Mo<sub>3</sub>GdBaKO<sub>12</sub> (space group Cc, no. 9)
functional: r²SCAN+U, with HSE06's ε∞
static permittivity: 10.0

Sc<sub>2</sub>ZnO<sub>4</sub> (space group Fd-3m, no. 227)
functional: DD-RSH-CAM with spin-orbit coupling
computed excess of the least direct gap over the band gap by DD-RSH-CAM: 0.00 eV

ZrY<sub>2</sub>O<sub>5</sub> (space group P2<sub>1</sub>/c, no. 14)
functional: HSEsol
computed least direct gap: 5.56 eV
density: 5.56 g/cm³
energy above competing phases: 56 meV/atom

ordered Hg<sub>0.2</sub>Cd<sub>0.8</sub>Te(11-20) surface (space group R3m, no. 160)
functional: r²SCAN+rVV10
ionization potential: 5.40 eV